First-principles data

crystal & system & theory & remark & intrinsic coercive field from the path's steepest slope (forward) [MV/cm] & intrinsic coercive field from the path's steepest slope (backward) [MV/cm] \\
\hline
polar orthorhombic (Pca21) ZrO$_{2}$ with Ge on 3.12% of the cation sites and Ce on 3.12% of the cation sites & cell relaxed to zero stress, single Zr$_{30}$GeCeO$_{64}$ SQS, all units switched together through Pbcm, oxygen penetrating the cation planes & r2SCAN meta-GGA & the same calculation in r2SCAN+rVV10 missed its lab check; real films switch at far lower fields & 15.1 & 15.3 \\
Pca2₁ HfO$_{2}$:C (3.12% anion-site substitution, 3.12% of O sites vacant for charge compensation) & zero stress, Hf$_{32}$C$_{2}$O$_{60}$ supercell, homogeneous switching with the polar and spacer layers exchanging roles & r2SCAN meta-GGA & the same calculation in r2SCAN+rVV10 missed its lab check; an electronic state is unsure; real films switch at far lower fields & 21.5 & 11.2 \\